| crystal | space group | system | theory | remark | result |
|---|---|---|---|---|---|
| W2Nb2CN3 | Amm2 | - | DFT (PBEsol) | - | bulk modulus B_0 374 GPa |
| MgSc2GeO6 | P-3m1 | +1.6% biaxial strain in the (0001) plane | SevenNet-l3i5 (machine-learned potential) | - | volume per atom 12.7 A^3/atom |
| Cd3MgSeTe3 | No. 160 | sheared by +1.2% between the [11-20] and [0001] axes | r2SCAN+D4 | - | elastic strain energy 0.181 meV per atom; τ_shear 0.148 GPa |
| GaIn2Hf | No. 119 | at the lattice parameters of HfIn2Al | HISS | without LO-TO splitting | maximum zone-center phonon frequency (no LO-TO splitting) 182 cm^-1 |